DFT results

Hf₄IrAg in P4/mmm by DFT-r2SCAN → unscreened Drude plasma frequency ħω_p 3.54 eV, lowest unscreened intraband plasma energy over electric-field directions 2.18 eV, lowest plasmon excitation energy 13.76 eV, solar-weighted absorptance of an optically thick sample 43 %, luminous transmittance of a 10 nm thick film 21 %, bandwidth of hyperbolic dispersion 0.00 eV